SbGaSe2S, sheet, two layers, parallel, Se over Se / PBE+D3(BJ) (remark: doubtful) / conduction band minimum below the vacuum level 4.84 eV
NiPtAg2Cu4 [P4/mmm], superlattice with 1/1 periodicity / DFT (PBEsol) / calculated band gap 0.00 eV